DFT results

Si0.5Ge0.5(100)-(2×1), with one Cl on each dimer atom, etch step (*Ge)2(*SiCl)GeCl + HCl(g) → (*Ge)(*SiCl)GeCl2 + *GeH (HCl breaking the Ge-Ge back bond), at the Ge that starts bonded to Cl at 2.16, Ge at 2.44, Ge at 2.45 and Si at 2.47 Å, whose 2.45 Å bond breaks, 1.22 nm² cell
functional: RPBE//r2SCAN+rVV10
remark: not checked against measurements; one random arrangement of the alloy
pre-reaction adsorption energy (negative = favorable): 0.06 eV
ΔE (separated reactants → product): 1.04 eV

Cl/Si(100)-(2×1) with Cl-Si-Si-Cl dimers, etch step (*Si)2(*SiCl)SiCl + Br2(g) → (*Si)2SiBrCl + *SiBrCl (Br2 breaking the Si-Si dimer bond), in-plane cell area of 1.18 nm²
functional: HSE06-D3(BJ)//r2SCAN+rVV10 with a ωB97M-V cluster correction
remark: not checked against measurements
pre-reaction adsorption energy (negative = favorable): -0.23 eV

α-cristobalite SiO2(101) surface with 4.9 single silanols/nm², etch step (*O)3HfF + H2O(g) → (*O)2HfF(OH)···*OH (H2O adding across the Hf-O back bond; Hf in place of the reacting Si atom), in-plane cell area of 1.63 nm²
functional: HSE06-D3(BJ)//r2SCAN+rVV10 with a ωB97M-V cluster correction
remark: not checked against measurements
pre-reaction adsorption energy (negative = favorable): -1.11 eV
ΔE (separated reactants → product): -0.36 eV

bare amorphous Al2O3, ligand transfer O* + SO2Cl2 → O-SO2Cl* + Cl*, which hands Cl to a top Al atom (originally bonded to 3 O), 1.11 nm² cell
functional: ωB97M-V//r2SCAN+rVV10
remark: not checked against measurements; one patch of a glass that a learned potential made
pre-reaction adsorption energy, negative for a bound state: -0.96 eV
ΔE_rxn (separated reactants → product): -2.86 eV
lowest reaction energy found among the sites, separated reactants to product: -2.93 eV

clean Ge(001)-2×1, strained by +1.5% in its plane, reaction GeH4(g) → GeH3* + H* (dissociative adsorption) at the two atoms of one dimer (bare Ge and bare Ge), 2.64 nm² cell
functional: HSE06-D3(BJ)//r2SCAN+rVV10
remark: not checked against measurements
adsorption energy prior to reaction, negative for binding: -0.50 eV
reaction energy ΔE, separated reactants → product: -1.74 eV

fluorinated monoclinic ZrO2(-111), with 18.0 F per nm², etch step *ZrF5 + HCl(g) → *ZrF5-Cl + H (on 1 O) (HCl splitting its H-Cl bond), in-plane cell area of 1.33 nm²
functional: r2SCAN+rVV10
remark: not checked against measurements; the surface is metastable, as it has a lower form
pre-reaction adsorption energy (negative = favorable): -0.38 eV

β-Si3N4(0001) with 6.0 NH2 and 6.0 NH per nm², etch step (*N)2(*NH)Si(NH2) + SF4(g) → (*N)2(*NH)SiF + SF3(NH2)(g) (SF4 replacing NH2), 1.50 nm² cell
functional: ωB97M-V//r2SCAN+rVV10
remark: not checked against measurements
pre-reaction adsorption energy, negative for a bound state: -0.46 eV
ΔE_rxn (separated reactants → separated products): -1.44 eV
ΔE from separated reactants to adsorbed products, prior to desorption: -2.15 eV
desorption energy of the product molecule: 0.70 eV

amorphous InGaZnO4 with a surface OH concentration of 6.9 × 10¹⁴ cm⁻², etch step *In + *OH + HBr(g) → *In-Br + H2O(g) (HBr turning OH into H2O, with its Br going to In), cell area 1.16 nm²
functional: HSE06-D3(BJ)//r2SCAN+rVV10
remark: not checked against measurements; one patch of a glass that a learned potential made; the surface is metastable, as it has a lower form
pre-reaction adsorption energy, negative for a bound state: -0.50 eV
ΔE_rxn (separated reactants → separated products): -1.42 eV
ΔE from separated reactants to adsorbed products, prior to desorption: -1.78 eV
desorption energy of the product molecule: 0.36 eV

0.5 ML O/Mo(110) in the (2×1) phase with O in threefold hollows, reaction WF6 → WF5* + F* (dissociative adsorption), surface supercell of 1.12 nm²
functional: RPBE//r2SCAN+rVV10
remark: not checked against measurements
adsorption energy prior to reaction, negative for binding: 0.94 eV
energy of the product at the best site found, relative to the separated reactants: 0.68 eV

bare Ru(0001) facet, reaction Hf(NMe2)4 → Hf(NMe2)3* + NMe2* (dissociative adsorption), surface supercell of 1.01 nm²
functional: RPBE//r2SCAN+rVV10
remark: not checked against measurements
adsorption energy prior to reaction, negative for binding: 0.36 eV
reaction energy ΔE, separated reactants → product: 0.92 eV
energy of the product at the best site found, relative to the separated reactants: 0.27 eV

a-HfO2 surface, F surface density 6.7 nm⁻², ligand transfer F* + AlH(CH3)2 → H* + AlF(CH3)2, which hands H to a top Hf atom (originally bonded to 5 F and 1 O), cell area 1.19 nm²
functional: HSE06-D3(BJ)//r2SCAN+rVV10
remark: not checked against measurements; one patch of a glass that a learned potential made; the surface is metastable, as it has a lower form
pre-reaction adsorption energy, negative for a bound state: -2.11 eV
ΔE_rxn (separated reactants → separated products): 0.22 eV
ΔE from separated reactants to adsorbed products, prior to desorption: -1.47 eV
desorption energy of the product molecule: 1.69 eV

otherwise H-covered GaN(0001), with one Mg atom in the nearest like top site that isn't bonded to the site, reaction NH3(g) + CH3* → NH2* + CH4(g) (exchange with a surface group; the molecule's H atom bonds to the surface group's C atom, and the rest of the molecule stays on the surface) at a surface Ga atom, H on three top atoms in four, a neighbouring Ga bears H, 1.05 nm² cell
functional: r2SCAN+rVV10
remark: not checked against measurements; other bonds change too; the surface rearranged as it relaxed
adsorption energy prior to reaction, negative for binding: -0.69 eV
ΔE_rxn from the separated reactants to the separated products: -0.59 eV
energy of the adsorbed products relative to the separated reactants, before desorption: -0.77 eV
desorption energy E_des (gaseous product): 0.18 eV